Simulation summary

Within vdW-DF-C09, a neutral nitrogen interstitial in CuAg2 [P4/mmm] (24-atom supercell) is found to have a D(E) averaged from about 0.4 eV below to about 0.4 eV above E_F of 0.305 states/eV per atom.
Within HSE06, a rhenium-on-germanium substitution in α-germanium telluride [R3m] (1/27 substitution) is found to have a cell length a of 4.156 Å, a c-axis lattice parameter of 11.01 Å, a mean distance between the dopant and its 6 nearest neighbours of 2.775 Å and a change in cell volume per atom of -1.653 %.
TaSi7C8 [R3m] was studied in PBEsol, where its formation energy from the elements equals -0.16 eV/atom.
Within LDA, a neutral tin-on-titanium antisite defect (next to 4 S and 2 Se) in a sheet of SnTiS3Se (36-atom supercell, referenced to the pure elements) (remark: doubtful: it includes the strain energy of another functional's geometry) is found to have a ΔE_f of 2.95 eV.
Within r2SCAN+rVV10+SOC, a neutral sulfur vacancy (site 2 of 4) in VWTa2S8 [Imm2] (24-atom supercell) is found to have a D(E) averaged from about 0.4 eV below to about 0.4 eV above E_F of 0.486 states/eV per atom.
Within HSE06, the (110) surface of TiPdZn2 [F-43m] (8.6 Å film) is found to have a work function φ of 4.36 eV.
Within PET-OMat-S (machine-learned potential), a neutral indium self-interstitial in In4NiPd [Fmmm] (24-atom supercell, referenced to the pure elements) is found to have a ΔE_f of 1.34 eV.
A phosphorus-on-selenium substitution (next to 2 Pt and 1 Te) in Pt2SSe2Te [P21] (6.25% P-doped) was studied in rVV10 (remark: doubtful: the moment doesn't fit the electron count, so bands are partly filled on this k-mesh), where its total spin magnetic moment of the cell equals 0.653 Bohr magnetons and its maximum local spin moment equals 0.106 Bohr magnetons.